Calculated properties

Formula & Case & Theory & Remark & Result \\
\hline
low-cristobalite SiO2(101) (single-silanol coverage: 4.9 nm⁻²) & band of the O-H stretch of OH bonded to Hf and Si (one mode per cell) at the reacting site before the step Hf-O-H* + Zr(NMe2)4 → Hf-O-Zr(NMe2)3* + HNMe2 (earlier: HfCl4 binds at O-H and loses Cl as HCl, then H2O replaces the grafted group's Cl with OH, releasing HCl (three times)), 1.6 nm² cell & rev-vdW-DF2 & - & mean length of the stretching bonds 0.979 Å \\
Si(110) covered with hydrogen except at the reacting site & band of the Si-O stretch of OH bonded to Si (mixed with the bend of OH bonded to Si; motion of the slab's own bonds; one mode per cell) at the reacting site after the step H2O(g) → OH* + H* (at two bonded surface atoms (bare Si and bare Si)), 1.3 nm² cell & r²SCAN+rVV10 & the product may have lower forms & mean length of the stretching bonds 1.662 Å; Cartesian force constant between the bond's two atoms (along the bond) 23.7 eV/Å²; share of the named motion in the band 65 % \\
hydroxylated α-Al2O3(0001), with 15.3 bridging OH per nm² & band of the O-H stretch of hydrogen-bonded OH bonded to two Al and Ru (one mode per cell) at the reacting site after the step Ru(dmbd)(CO)3 → Ru(dmbd)(CO)2* + CO (dmbd = 2,3-dimethylbutadiene), 1.4 nm² cell & rev-vdW-DF2 & the product may have lower forms & mean length of the stretching bonds 0.996 Å \\